Simulation summary

[transition-state theory on PBEsol with r2SCAN+rVV10's prefactor] a single Co adatom on Au(111) under 1.5% of biaxial compression (remark: not checked against measurements; only a scale, as the barrier is under 3 kT): rate per path of hopping in the easiest direction (250 °C) = 2e+11 s⁻¹, rate per path of hopping in the easiest direction (400 °C) = 3.6e+11 s⁻¹